DFT (r2SCAN) run on PbCd4SeTe4 (space group I4/mmm), on the lattice of PbSn4SeTe4 finished: lowest ω_opt(Γ) (< 0 if imaginary) = -44.47 cm^-1
DFT (PBEsol) run on MgCuAl4 (space group No. 12), using the MgAgAl4 cell parameters (remark: without LO-TO splitting) finished: top zone-centre optical mode = 314 cm^-1
DFT (LDA) run on LaRu2GeP (space group I4mm) finished: atomic volume = 17.2 Å³ per atom
DFT (r2SCAN) run on Rb2Ag2SeTe (space group P-6m2) (remark: doubtful: the gap is so narrow that the bands may be inverted) finished: hole conductivity effective mass (directional harmonic mean) = 0.175 m_0
DFT (LDA) run on ZrPd5 (space group No. 65) finished: enthalpy of formation = -0.62 eV per atom
rVV10 run on Ta3NbS8 (space group No. 166) finished: elastic stiffness c33 = 53.12 GPa, elastic stiffness c44 = 5.52 GPa, Poisson's ratio (Hill) = 0.295
DFT (r2SCAN) run on Ag2TeBr4I2 (space group No. 87) finished: enthalpy of formation = -0.39 eV per atom
DFT (r2SCAN) run on Sc2WN4 (space group No. 70) finished: hole conductivity effective mass (directional harmonic mean) = 0.953 m_0
hybrid DFT (HSE06) run on ZnSiSb2 (space group No. 122), (100) plane strained biaxially by +1%, remaining dimensions unchanged (remark: without LO-TO splitting) finished: top zone-centre optical mode = 343 cm^-1
TPSS run on ScInAlN3 (space group No. 156), uniaxial strain ∥ [1-100]: -1.5% finished: atomic volume = 10.9 Å³ per atom
hybrid DFT (HSE06) run on CdSc3C (space group No. 221) (remark: without LO-TO splitting) finished: top zone-centre optical mode = 409 cm^-1
DFT (r2SCAN) run on PdGa2 (space group No. 225) finished: enthalpy of formation = -0.44 eV per atom
PET-OMat-S (machine-learned potential) run on Y2PdAuAl4 (space group No. 38) (remark: without LO-TO splitting) finished: top zone-centre optical mode = 347 cm^-1
SevenNet-l3i5 (machine-learned potential) run on Ni3CuSn2 (space group P6/mmm) finished: Voigt–Reuss–Hill shear modulus = 35.39 GPa, Young's modulus (Voigt–Reuss–Hill average) = 96.64 GPa, elastic stiffness c11 = 154.4 GPa, elastic stiffness c12 = 109.4 GPa, elastic stiffness c13 = 80.90 GPa, elastic stiffness c33 = 231.3 GPa
PET-MAD-S 1.6+D3(BJ) (machine-learned potential) run on In5AsSb4 (space group No. 8) finished: enthalpy of formation = -0.23 eV per atom
DFT (r2SCAN) run on Ti3Cu (space group No. 223) finished: enthalpy of formation = -0.05 eV per atom
r2SCAN+D3(BJ) run on 2H-TaS2 (space group P63/mmc), -1.5% uniaxial strain along [11-20] finished: unit cell dimension c = 12.12 Å, theoretical density = 7.110 g/cc, nearest-neighbor distance averaged over all atoms = 2.457 Å, minimum first-shell distance around S = 2.457 Å, largest S–ligand distance in the first coordination shell = 2.471 Å, average Poisson strain = 0.302 %; vs measured: unstrained TaS2 (2s, P63/mmc): a = 3.315, c = 12.1 Å; unstrained TaS2 (hexagonal, P63/mmc): density 6.86 g/cm³
DFT (PBEsol) run on alpha-Ge3N4, biaxial ε_∥ = +3.6%, (11-20) plane finished: E(ε) − E(0) = 32.22 meV atom⁻¹, average in-plane stress (tensile positive) = 11.19 GPa
DFT (PBEsol) run on ScAlO3 (space group R-3) finished: low-frequency dielectric constant = 15.6
SevenNet-l3i5 (machine-learned potential) run on TaRu3 (space group No. 194) finished: lowest ω_opt(Γ) (< 0 if imaginary) = 34.19 cm^-1
DFT (PBEsol) run on LiAuP2 (space group No. 8) finished: atomic volume = 18.1 Å³ per atom
LDA (VWN) run on BiAsSe3 (space group R3m) finished: electron effective mass = 0.20 m_0
hybrid DFT (HSE06) run on MgAl2Se4 (space group No. 82) (remark: doubtful) finished: hole conductivity effective mass (directional harmonic mean) = 1.029 m_0
hybrid DFT (HSE06) run on NiC2N2Se2 (space group No. 12) finished: magnetization M = 0.29 Bohr magnetons per atom
DFT (PBEsol) run on Zr3N (space group No. 167) finished: enthalpy of formation = -1.02 eV per atom
PET-OMat-S (machine-learned potential) run on Ba2AuAs (space group No. 225), using the Ba2AuSb cell parameters (remark: without LO-TO splitting) finished: top zone-centre optical mode = 76 cm^-1
MACE-MPA-0 (machine-learned potential) run on SnZnS2 (space group No. 166) finished: B_0 = 69 GPa
LAK run on double perovskite Ba2FeWO6 (space group No. 225) finished: magnetization M = 0.40 Bohr magnetons per atom
SevenNet-0 (machine-learned potential) run on In4BAs4Sb (space group No. 160) finished: lowest ω_opt(Γ) (< 0 if imaginary) = 19.42 cm^-1
AM05 run on Cs2Rb2AuI2Cl (space group No. 10) (remark: doubtful: it includes the strain energy of another functional's geometry) finished: mixing energy relative to Rb4AuI2Cl and Cs4AuI2Cl in the P2/m structure = 6.822 meV atom⁻¹
DFT (PBEsol) run on Ba2ScO3F (space group P4/nmm) finished: hole conductivity effective mass (directional harmonic mean) = 2.149 m_0, Voigt–Reuss–Hill shear modulus = 43.07 GPa, Young's modulus (Voigt–Reuss–Hill average) = 111.9 GPa, elastic stiffness c11 = 163.5 GPa, elastic stiffness c12 = 65.42 GPa
DFT (PBEsol) run on Sc2HfIr2 (space group No. 164), uniaxial strain ∥ [11-20]: +1.5% finished: D(E) averaged from about 0.2 eV below to about 0.2 eV above E_F = 0.592 states/eV per atom, E(ε) − E(0) = 1.966 meV atom⁻¹, σ_uniaxial (tensile > 0) = 2.148 GPa